DFT results

Within DFT-r2SCAN, a ruthenium dopant on a hafnium site (Ru_Hf) in monoclinic hafnium(IV) oxide [P21/c] (spin magnetic moments of 1 and 0 μB in charge states -1 and -2, respectively) (remark: such energies were too low in their lab check) is found to have a vertical emission energy if radiative (electron capture at charge -1) of 0.32 eV and a vertical photoionization energy (electron release from charge -2) of 2.07 eV.